First-principles data

HSE06 predicts that K₂NaSnOF₅ (I4mm) has an enthalpy of formation of -2.61 eV per atom.
PBEsol gives NiW (Pm-3m) an enthalpy of formation of 0.32 eV per atom.
MS1 predicts that Zn2Al2N2SO (Pm) has an enthalpy of formation of -1.11 eV per atom.
mBEEF gives W₂MoTiTe₈ (P3m1) (remark: doubtful: it includes the strain energy of another functional's geometry) an enthalpy of formation of -0.25 eV per atom.
PBEsol predicts that TiNb₄Pt₃ (Cmmm) has an enthalpy of formation of -0.55 eV per atom.
MACE-MPA-0 (machine-learned potential) gives Sr₂BiSbO₆ (R3̄) an enthalpy of formation of -2.21 eV per atom.
LDA predicts that Sc₄CoCu₃ (P4/mmm) has an enthalpy of formation of -0.31 eV per atom.
PBEsol predicts that ordered Mg₀.₁₂₅Cd₀.₈₇₅O (Cm) has an enthalpy of formation of -1.23 eV per atom.
HSE06 predicts that Ca₂Au₄AgSn₃ (P4̄m2) has an enthalpy of formation of -0.44 eV per atom.
HSE06 gives AgAuNiBi (P3m1) an enthalpy of formation of 0.30 eV per atom.
SevenNet-l3i5 (machine-learned potential) gives MgCdZn₄O₆ (P3m1) an enthalpy of formation of -1.53 eV per atom.
LDA gives Mg₃CdHgSeTe₄ (Cm) (remark: doubtful: it includes the strain energy of another functional's geometry) an enthalpy of formation of -0.64 eV per atom.
HSE06 gives AgCu₂Al₄ (Cmmm) (remark: doubtful: it includes the strain energy of another functional's geometry) an enthalpy of formation of -0.06 eV per atom.
r2SCAN predicts that TaRu₅Al₄ (P4/mmm) has an enthalpy of formation of -0.73 eV per atom.
HSE06 gives TaW2 (Fd-3m) an enthalpy of formation of 0.05 eV per atom.
r2SCAN gives Ge₇S₅Se₂ (C2/m) (remark: doubtful: it includes the strain energy of another functional's geometry) an enthalpy of formation of -0.15 eV per atom.